Simulation summary

Q: What does r2SCAN+rVV10 and r2SCAN give for ordered CaSe0.75S0.25 (P4/mmm)?
A: The polaron effective mass mp* (holes) is 0.99 m_0.

Task: estimate the r2SCAN shifted to the HSE06 gap result for ErPN2 (P2_1/m) (remark: 4f levels left out).
Answer: direct absorption coefficient at 589 nm 7.9 per μm